First-principles data

compound; case; method; remark; parent-crystal ΔE vs. bulk monoclinic (P21/c) [meV per cation]
freestanding Hf0.5Zr0.5O2 membrane with (101) faces and 8 cation layers, derived from the polar oIII polymorph (Pca2_1); polar axis along c, alternating Hf and Zr planes, 1 HCl adsorbed per 37 Å² surface cell on each side; one-shot HSE06 on r2SCAN+rVV10 orbitals and geometries; not checked against measurements; 66.1
freestanding HfO2 membrane with (011) faces and 8 cation layers, derived from the polar oIII polymorph (Pca2_1); without surface passivation, polar axis along [001]; r2SCAN+rVV10; not checked against measurements; 44.8